H-covered Ge(110), neutral S atom on Ge's site, 1.36 nm² cell by RPBE//r²SCAN+rVV10 (remark: r2SCAN+rVV10 missed its lab check) -> fourth-layer segregation energy, referenced to the sixth layer, negative if favourable -0.01 eV, energy of segregation from the sixth to the first atomic layer, with the H on the top-layer site released as ½ H2 gas (negative if favourable) -1.11 eV